Simulation summary

compound  system  theory  remark  result
clean (10-10) facet of AlN  ordered monolayer of the thiol C12H23F3S (R-SH → RS* + H*, R = 12,12,12-trifluorododecyl, H* on a surface anion)  BEEF-vdW on rev-vdW-DF2 geometries  this kind of calculation missed its lab check  packing density with the lowest energy per molecule (out of 2.59, 3.24 and 4.32) 3.24 molecules/nm²
bare Ti(0001)  ordered monolayer of the amine C8H19N (R-NH2 → RNH2*, R = octyl)  BEEF-vdW on rev-vdW-DF2 geometries  this kind of calculation missed its lab check; r2SCAN+rVV10's magnetism here may be an artefact; at one density or more, without spin, though the layer may be magnetic  packing density with the lowest energy per molecule (out of 3.85, 4.49 and 5.39) 4.49 molecules/nm²
hydroxylated wurtzite ZnO(0001), with 5.6 bridging OH per nm²  ordered monolayer of the aminosilane C16H37NSi (O-H* + R-SiMe2(NMe2) → O-SiMe2R* + HNMe2, R = dodecyl)  rev-vdW-DF2  this kind of calculation missed its lab check; the polar slab has an unscreened field  packing density with the lowest energy per molecule (out of 2.22 and 2.77) 2.77 molecules/nm²
bare monoclinic HfO2(001)  ordered monolayer of the carboxylic acid C8H8O2 (R-COOH → RCOO* + H*, R = benzyl, H* on a surface anion)  rev-vdW-DF2  this kind of calculation missed its lab check; at one density or more, includes a rearrangement of the surface  packing density with the lowest energy per molecule (out of 2.53 and 3.79) 2.53 molecules/nm²
clean (110) facet of NiAl  ordered monolayer of the sulfonic acid C8H18O3S (R-SO3H → RSO3* + ½ H2, R = octyl)  rev-vdW-DF2  this kind of calculation missed its lab check  packing density with the lowest energy per molecule (out of 3.46 and 4.33) 3.46 molecules/nm²
clean (110) facet of RuAl  ordered monolayer of the phosphonic acid C6H7O3P (R-PO(OH)2 → RPO3H* + ½ H2, R = phenyl)  optB88-vdW on rev-vdW-DF2 geometries  this kind of calculation missed its lab check; r2SCAN+rVV10's magnetism here may be an artefact; at one density or more, a ring has leant over, and binds through its carbons  packing density with the lowest energy per molecule (out of 3.19 and 3.99) 3.99 molecules/nm²
clean (110) facet of RuO2  ordered monolayer of C6H6O (R-OH → RO* + H*, R = phenyl, H* on a surface anion)  rev-vdW-DF2  this kind of calculation missed its lab check; r2SCAN+rVV10's magnetism here may be an artefact; at one density or more, without spin, though the layer may be magnetic  packing density with the lowest energy per molecule (out of 2.55, 3.4 and 5.1) 2.55 molecules/nm²
bare β-Ga2O3(010)  ordered monolayer of the thiol C18H38S (R-SH → RS* + H*, R = octadecyl, H* on a surface anion)  rev-vdW-DF2  this kind of calculation missed its lab check; at one density or more, includes a rearrangement of the surface  packing density with the lowest energy per molecule (out of 1.46, 2.91 and 4.37) 1.46 molecules/nm²
unpassivated (110) face of rutile-structured SnO2  ordered monolayer of the alcohol C4H10O (R-OH → RO* + H*, R = butyl, H* on a surface anion)  optB88-vdW on rev-vdW-DF2 geometries  this kind of calculation missed its lab check; sensitive to the slab's thickness; at one density or more, protons moved, so the layer isn't quite the equation's product  packing density with the lowest energy per molecule (out of 2.33, 3.11 and 4.66) 2.33 molecules/nm²
adsorbate-free monoclinic WO3(001) surface  ordered monolayer of the phosphonic acid C11H23O3P (R-PO(OH)2 → RPO3H* + H*, R = undec-10-enyl, H* on a surface anion)  rev-vdW-DF2  this kind of calculation missed its lab check; at one density or more, protons moved, so the layer isn't quite the equation's product  packing density with the lowest energy per molecule (out of 1.84 and 3.69) 1.84 molecules/nm²
adsorbate-free β-phase Mo2N(001)  ordered monolayer of the thiol C4H10S (R-SH → RS* + ½ H2, R = butyl)  rev-vdW-DF2  this kind of calculation missed its lab check; r2SCAN+rVV10's magnetism here may be an artefact  packing density with the lowest energy per molecule (out of 3.69 and 5.54) 3.69 molecules/nm²
bare Ag(111)  ordered monolayer of the carboxylic acid C12H25NO2 (R-COOH → RCOO* + ½ H2, R = 11-aminoundecyl)  optB88-vdW on rev-vdW-DF2 geometries  this kind of calculation missed its lab check  packing density with the lowest energy per molecule (out of 3.97, 4.63 and 5.56) 5.56 molecules/nm²
clean cobalt (0001) surface  ordered monolayer of the alkyne C8H6 (R-C≡CH → RCC* + ½ H2, R = phenyl)  r2SCAN+rVV10 on rev-vdW-DF2 geometries  this kind of calculation missed its lab check  packing density with the lowest energy per molecule (out of 3.17, 3.81 and 4.76) 3.81 molecules/nm²
clean aluminum (111) surface  ordered monolayer of the phosphonic acid C8H19O3P (R-PO(OH)2 → RPO3* + H2, R = octyl)  r2SCAN+rVV10 on rev-vdW-DF2 geometries  this kind of calculation missed its lab check; at one density or more, the molecules pull a cation off the surface, and may etch it  packing density with the lowest energy per molecule (out of 3.63, 4.15 and 4.84) 4.84 molecules/nm²
bare MgO(100)  ordered monolayer of the carboxylic acid C7H6O2 (R-COOH → RCOO* + H*, R = phenyl, H* on a surface anion)  optB88-vdW on rev-vdW-DF2 geometries  this kind of calculation missed its lab check  packing density with the lowest energy per molecule (out of 3.25, 3.79 and 4.55) 3.79 molecules/nm²
clean α-Al2O3(0001) surface  ordered monolayer of the carboxylic acid C8H8O2 (R-COOH → RCOO* + H*, R = benzyl, H* on a surface anion)  r2SCAN+rVV10 on rev-vdW-DF2 geometries  this kind of calculation missed its lab check; at one density or more, includes a rearrangement of the surface  packing density with the lowest energy per molecule (out of 2.56, 3.41 and 5.11) 2.56 molecules/nm²